Within vdW-DF-C09, tetragonal Au₃Mg₂Ti in P4/mmm (remark: doubtful: it includes the strain energy of another functional's geometry) is found to have a ΔEf of -0.54 eV/atom.

A (001)-oriented slab of Ba₂LaO₃ (about 12 Å thick (on the ordered crystal's own axes)) was studied in DFT-HSE06 (remark: doubtful), where its workfunction equals 2.73 eV.

orthorhombic BSe₃Y₄ in Cmmm was studied in HSEsol, where its near-Fermi-level density of states (DOS, window half-width ≈ 0.4 eV) equals 0.224 states/eV per atom, its VRH shear modulus G equals 59.00 GPa, its E_VRH equals 144.0 GPa, its VRH Poisson's ratio equals 0.220, its longitudinal sound speed in the polycrystalline material equals 5.406 km s⁻¹ and its transverse elastic wave velocity in the polycrystal equals 3.239 km s⁻¹.

The point defect Te_Cl in trigonal Cl₆InNa₃ (1 in 24) was studied in DFT-PBEsol, where its net magnetic moment of the simulation cell (spin only) equals 1 μ_B and its largest local magnetic moment (spin contribution) equals 0.534 μ_B.